Compound  Symmetry  Case  Functional  Remark  Result
yttrium orthotantalate  P21/c, monoclinic  conduction electrons  r2SCAN + spin-orbit coupling  -  thermopower S with 1e+18 carriers/cm³ at 600 K -767 uV/K; thermopower S with 1e+19 carriers/cm³ at 600 K -568 uV/K; thermopower S with 1e+20 carriers/cm³ at 600 K -370 uV/K; thermopower S with 1e+21 carriers/cm³ at 600 K -175 uV/K
Al1 Bi1 O6 Te1  P-31c, trigonal  p-type conduction  HSE06 + spin-orbit coupling  -  thermopower S with 1e+18 carriers/cm³ at 600 K 591 uV/K; thermopower S with 1e+19 carriers/cm³ at 600 K 394 uV/K; thermopower S with 1e+20 carriers/cm³ at 600 K 209 uV/K; thermopower S with 1e+21 carriers/cm³ at 600 K 98 uV/K
Sn1 Sr1 Te2  P4/mmm, tetragonal  conduction electrons  HSE06 + spin-orbit coupling  -  thermopower S with 1e+18 carriers/cm³ at 600 K -397 uV/K; thermopower S with 1e+19 carriers/cm³ at 600 K -226 uV/K; thermopower S with 1e+20 carriers/cm³ at 600 K -128 uV/K
O7 P2 Pd1 Sr1  Imma, orthorhombic  p-type conduction  HSE06 + spin-orbit coupling  -  thermopower S with 1e+18 carriers/cm³ at 600 K 696 uV/K; thermopower S with 1e+19 carriers/cm³ at 600 K 497 uV/K; thermopower S with 1e+20 carriers/cm³ at 600 K 297 uV/K; thermopower S with 1e+21 carriers/cm³ at 600 K 83 uV/K
As6 Ca5 Ga2  Pbam, orthorhombic  conduction electrons  HSE06 + spin-orbit coupling  -  thermopower S with 1e+18 carriers/cm³ at 600 K -523 uV/K; thermopower S with 1e+19 carriers/cm³ at 600 K -336 uV/K; thermopower S with 1e+20 carriers/cm³ at 600 K -153 uV/K; thermopower S with 1e+21 carriers/cm³ at 600 K -25 uV/K
NaBS2  R-3c  holes  HSE06 + spin-orbit coupling  -  thermopower S with 1e+18 carriers/cm³ at 600 K 633 uV/K; thermopower S with 1e+19 carriers/cm³ at 600 K 436 uV/K; thermopower S with 1e+20 carriers/cm³ at 600 K 247 uV/K; thermopower S with 1e+21 carriers/cm³ at 600 K 93 uV/K
calcium carbodiimide  R-3m, rhombohedral  conduction electrons  r2SCAN + spin-orbit coupling  -  thermopower S with 1e+18 carriers/cm³ at 600 K -524 uV/K; thermopower S with 1e+19 carriers/cm³ at 600 K -328 uV/K; thermopower S with 1e+20 carriers/cm³ at 600 K -149 uV/K; thermopower S with 1e+21 carriers/cm³ at 600 K -80 uV/K
Bi2 Br1 O4 Tm1  P4/mmm, tetragonal  p-type conduction  HSE06  -  thermopower S with 1e+18 carriers/cm³ at 600 K 662 uV/K; thermopower S with 1e+19 carriers/cm³ at 600 K 464 uV/K; thermopower S with 1e+20 carriers/cm³ at 600 K 272 uV/K; thermopower S with 1e+21 carriers/cm³ at 600 K 118 uV/K
La2 N6 Sr1 Ta2  I4/mmm, tetragonal  p-type conduction  HSE06 + spin-orbit coupling  -  thermopower S with 1e+18 carriers/cm³ at 600 K 597 uV/K; thermopower S with 1e+19 carriers/cm³ at 600 K 403 uV/K; thermopower S with 1e+20 carriers/cm³ at 600 K 212 uV/K; thermopower S with 1e+21 carriers/cm³ at 600 K 68 uV/K
cubic antiperovskite Ca3GeO  Pm-3m  electrons  r2SCAN + spin-orbit coupling  The undoped crystal's own electrons and holes change the coefficient by 10 μV/K or more up to 10¹⁹ per cm³ at 600 K and up to 10¹⁹ at 900 K, and the second set's often at heavier doping and lower temperature too. Those values, of which some even have their sign reversed, hang on the gap, and on giving electrons and holes the same relaxation time. r2SCAN usually makes a gap too narrow. HSE06 gives these bands a gap of 0.44 eV  thermopower S with 1e+18 carriers/cm³ at 600 K -68 uV/K; thermopower S with 1e+19 carriers/cm³ at 600 K -223 uV/K; thermopower S with 1e+20 carriers/cm³ at 600 K -106 uV/K
Bi2 Er1 I1 O4  P4/mmm, tetragonal  p-type conduction  r2SCAN + spin-orbit coupling  -  thermopower S with 1e+18 carriers/cm³ at 600 K 680 uV/K; thermopower S with 1e+19 carriers/cm³ at 600 K 482 uV/K; thermopower S with 1e+20 carriers/cm³ at 600 K 285 uV/K; thermopower S with 1e+21 carriers/cm³ at 600 K 106 uV/K
ordered Hg0.25Zn0.75O  Pmn21, orthorhombic  conduction electrons  r2SCAN + spin-orbit coupling  The undoped crystal's own electrons and holes change the coefficient by 10 μV/K or more up to 10¹⁸ per cm³ at 300 K, up to 10¹⁹ at 600 K and up to 10¹⁹ at 900 K, and the second set's often at heavier doping and lower temperature too. Those values hang on the gap, and on giving electrons and holes the same relaxation time. r2SCAN usually makes a gap too narrow. HSE06 gives these bands a gap of 1.22 eV  thermopower S with 1e+18 carriers/cm³ at 600 K -109 uV/K; thermopower S with 1e+19 carriers/cm³ at 600 K -107 uV/K; thermopower S with 1e+20 carriers/cm³ at 600 K -52 uV/K
In1 P1 S3 Se1  P1, triclinic  conduction electrons  r2SCAN + spin-orbit coupling  -  thermopower S with 1e+18 carriers/cm³ at 600 K -646 uV/K; thermopower S with 1e+19 carriers/cm³ at 600 K -449 uV/K; thermopower S with 1e+20 carriers/cm³ at 600 K -260 uV/K; thermopower S with 1e+21 carriers/cm³ at 600 K -112 uV/K
Ca2MgAsP  Cmc21  holes  HSE06 + spin-orbit coupling  -  thermopower S with 1e+18 carriers/cm³ at 600 K 638 uV/K; thermopower S with 1e+19 carriers/cm³ at 600 K 441 uV/K; thermopower S with 1e+20 carriers/cm³ at 600 K 252 uV/K; thermopower S with 1e+21 carriers/cm³ at 600 K 109 uV/K
ordered Hg0.4Cd0.6Se0.2S0.8  I-4m2, tetragonal  conduction electrons  HSE06 + spin-orbit coupling  -  thermopower S with 1e+18 carriers/cm³ at 600 K -312 uV/K; thermopower S with 1e+19 carriers/cm³ at 600 K -139 uV/K; thermopower S with 1e+20 carriers/cm³ at 600 K -42 uV/K
weberite strontium pyroantimonate  -  conduction electrons  r2SCAN + spin-orbit coupling  -  thermopower S with 1e+18 carriers/cm³ at 600 K -444 uV/K; thermopower S with 1e+19 carriers/cm³ at 600 K -251 uV/K; thermopower S with 1e+20 carriers/cm³ at 600 K -92 uV/K
LaWN3  R3c  electrons  r2SCAN + spin-orbit coupling  The undoped crystal's own electrons and holes change the coefficient by 10 μV/K or more up to 10¹⁸ per cm³ at 900 K, and the second set's often at heavier doping and lower temperature too. Those values hang on the gap, and on giving electrons and holes the same relaxation time. r2SCAN usually makes a gap too narrow. HSE06 gives these bands a gap of 1.91 eV  thermopower S with 1e+18 carriers/cm³ at 600 K -713 uV/K; thermopower S with 1e+19 carriers/cm³ at 600 K -514 uV/K; thermopower S with 1e+20 carriers/cm³ at 600 K -317 uV/K; thermopower S with 1e+21 carriers/cm³ at 600 K -130 uV/K
P1 Se4 Y1  P-1, triclinic  p-type conduction  r2SCAN + spin-orbit coupling  -  thermopower S with 1e+18 carriers/cm³ at 600 K 710 uV/K; thermopower S with 1e+19 carriers/cm³ at 600 K 512 uV/K; thermopower S with 1e+20 carriers/cm³ at 600 K 314 uV/K; thermopower S with 1e+21 carriers/cm³ at 600 K 124 uV/K
lutetium orthoaluminate  I4/mcm, tetragonal  p-type conduction  r2SCAN + spin-orbit coupling  -  thermopower S with 1e+18 carriers/cm³ at 600 K 874 uV/K; thermopower S with 1e+19 carriers/cm³ at 600 K 676 uV/K; thermopower S with 1e+20 carriers/cm³ at 600 K 478 uV/K; thermopower S with 1e+21 carriers/cm³ at 600 K 281 uV/K
zinc-blende aluminum monophosphide  F-43m, cubic  conduction electrons  r2SCAN + spin-orbit coupling  -  thermopower S with 1e+18 carriers/cm³ at 600 K -550 uV/K; thermopower S with 1e+19 carriers/cm³ at 600 K -353 uV/K; thermopower S with 1e+20 carriers/cm³ at 600 K -170 uV/K; thermopower S with 1e+21 carriers/cm³ at 600 K -56 uV/K
D022 niobium trialuminide  -  p-type conduction  r2SCAN + spin-orbit coupling  The undoped crystal's own electrons and holes change the coefficient by 10 μV/K or more up to 10²¹ per cm³ at 300 K, up to 10²¹ at 600 K and up to 10²¹ at 900 K, and the second set's often at heavier doping and lower temperature too. Those values hang on the overlap, and on giving electrons and holes the same relaxation time. HSE06 gives these bands no gap  thermopower S with 1e+18 carriers/cm³ at 600 K 14 uV/K; thermopower S with 1e+19 carriers/cm³ at 600 K 14 uV/K; thermopower S with 1e+20 carriers/cm³ at 600 K 18 uV/K; thermopower S with 1e+21 carriers/cm³ at 600 K 47 uV/K
Bi2 La1 Li3  P-3m1, trigonal  p-type conduction  HSE06 + spin-orbit coupling  -  thermopower S with 1e+18 carriers/cm³ at 600 K -16 uV/K; thermopower S with 1e+19 carriers/cm³ at 600 K -12 uV/K; thermopower S with 1e+20 carriers/cm³ at 600 K 34 uV/K; thermopower S with 1e+21 carriers/cm³ at 600 K 41 uV/K
ordered Hf0.5Zr0.5O2  P21, monoclinic  p-type conduction  HSE06 + spin-orbit coupling  -  thermopower S with 1e+18 carriers/cm³ at 600 K 759 uV/K; thermopower S with 1e+19 carriers/cm³ at 600 K 561 uV/K; thermopower S with 1e+20 carriers/cm³ at 600 K 366 uV/K; thermopower S with 1e+21 carriers/cm³ at 600 K 192 uV/K
P2Te2O9  Cc  holes  r2SCAN + spin-orbit coupling  -  thermopower S with 1e+18 carriers/cm³ at 600 K 744 uV/K; thermopower S with 1e+19 carriers/cm³ at 600 K 546 uV/K; thermopower S with 1e+20 carriers/cm³ at 600 K 349 uV/K; thermopower S with 1e+21 carriers/cm³ at 600 K 159 uV/K
ScAl2F9  P-3m1  electrons  HSE06 + spin-orbit coupling  The electrons are so heavy that they may hop rather than move in bands, which the calculation assumes  thermopower S with 1e+18 carriers/cm³ at 600 K -902 uV/K; thermopower S with 1e+19 carriers/cm³ at 600 K -704 uV/K; thermopower S with 1e+20 carriers/cm³ at 600 K -506 uV/K; thermopower S with 1e+21 carriers/cm³ at 600 K -306 uV/K
Ag2 Bi2 O2 S1 Se1  P4mm, tetragonal  conduction electrons  r2SCAN + spin-orbit coupling  The undoped crystal's own electrons and holes change the coefficient by 10 μV/K or more up to 10¹⁸ per cm³ at 600 K and up to 10¹⁹ at 900 K, and the second set's often at heavier doping and lower temperature too. Those values hang on the gap, and on giving electrons and holes the same relaxation time. r2SCAN usually makes a gap too narrow. HSE06 gives these bands a gap of 0.92 eV  thermopower S with 1e+18 carriers/cm³ at 600 K -399 uV/K; thermopower S with 1e+19 carriers/cm³ at 600 K -235 uV/K; thermopower S with 1e+20 carriers/cm³ at 600 K -102 uV/K
BiMg2GaO6  R3  holes  HSE06 + spin-orbit coupling  -  thermopower S with 1e+18 carriers/cm³ at 600 K 838 uV/K; thermopower S with 1e+19 carriers/cm³ at 600 K 640 uV/K; thermopower S with 1e+20 carriers/cm³ at 600 K 442 uV/K; thermopower S with 1e+21 carriers/cm³ at 600 K 248 uV/K
trirutile lithium hexafluorotitanate  -  p-type conduction  r2SCAN + spin-orbit coupling  -  thermopower S with 1e+18 carriers/cm³ at 600 K 757 uV/K; thermopower S with 1e+19 carriers/cm³ at 600 K 559 uV/K; thermopower S with 1e+20 carriers/cm³ at 600 K 362 uV/K; thermopower S with 1e+21 carriers/cm³ at 600 K 179 uV/K
Ag2 Ba3 Te4  C2/m, monoclinic  p-type conduction  r2SCAN + spin-orbit coupling  -  thermopower S with 1e+18 carriers/cm³ at 600 K 589 uV/K; thermopower S with 1e+19 carriers/cm³ at 600 K 394 uV/K; thermopower S with 1e+20 carriers/cm³ at 600 K 218 uV/K; thermopower S with 1e+21 carriers/cm³ at 600 K 75 uV/K
As2 K4 Zn1  R-3m, rhombohedral  conduction electrons  r2SCAN + spin-orbit coupling  -  thermopower S with 1e+18 carriers/cm³ at 600 K -417 uV/K; thermopower S with 1e+19 carriers/cm³ at 600 K -226 uV/K; thermopower S with 1e+20 carriers/cm³ at 600 K -78 uV/K
Ga2 Sn1 Te1  I-42d, tetragonal  conduction electrons  r2SCAN + spin-orbit coupling  The undoped crystal's own electrons and holes change the coefficient by 10 μV/K or more up to 10¹⁸ per cm³ at 600 K and up to 10¹⁹ at 900 K, and the second set's often at heavier doping and lower temperature too. Those values hang on the gap, and on giving electrons and holes the same relaxation time. r2SCAN usually makes a gap too narrow. HSE06 gives these bands a gap of 0.56 eV  thermopower S with 1e+18 carriers/cm³ at 600 K -200 uV/K; thermopower S with 1e+19 carriers/cm³ at 600 K -186 uV/K; thermopower S with 1e+20 carriers/cm³ at 600 K -148 uV/K
O5 Pb3 Ti1  P21, monoclinic  p-type conduction  HSE06 + spin-orbit coupling  -  thermopower S with 1e+18 carriers/cm³ at 600 K 624 uV/K; thermopower S with 1e+19 carriers/cm³ at 600 K 427 uV/K; thermopower S with 1e+20 carriers/cm³ at 600 K 235 uV/K; thermopower S with 1e+21 carriers/cm³ at 600 K 87 uV/K